We ran r²SCAN on Sb substituting for Si at the (112)[1-10] symmetric tilt grain boundary in C11b WSi2 (substituting on the most open Si site, one solute atom per 0.82 nm²) (remark: not checked against measurements) and found that its bulk-to-segregation-site energy difference for the solute, substitutional in bulk WSi₂ as reference (negative = exothermic segregation) is -0.88 eV.